## ordered In0.125Ga0.875As (space group F-43m, no. 216)
r2SCAN+rVV10 results
shear elastic modulus: 44 GPa
Young's modulus: 110 GPa

## Zr4NiSb (space group P4/mcc), no spin
r²SCAN results
shear elastic modulus: 34.9 GPa
Young's modulus: 95.1 GPa

## Ni6GaSi (space group Fm-3m, no. 225)
r²SCAN results
shear elastic modulus: 108 GPa
Young's modulus: 279 GPa

## Y2SiSe (space group I41/amd, no. 141)
r²SCAN results
shear elastic modulus: 50 GPa
Young's modulus: 123 GPa

## Ti3PN (space group Cmcm, no. 63)
r²SCAN results
shear elastic modulus: 124 GPa
Young's modulus: 310 GPa

## Hf2Ni (space group I4/mcm)
r²SCAN results
shear elastic modulus: 24 GPa
Young's modulus: 68 GPa

## As4Te3 (space group R-3m, no. 166)
r2SCAN+rVV10 results
shear elastic modulus: 29 GPa
Young's modulus: 72 GPa

## CuCrO4 (copper chromate) (space group Cmcm, no. 63)
r2SCAN+U results
shear elastic modulus: 40 GPa
Young's modulus: 104 GPa